First-principles data

Sr2Ca2SiGe [Imma] was studied in SevenNet-l3i5 (machine-learned potential), where its E$_f$ equals -0.50 eV atom⁻¹.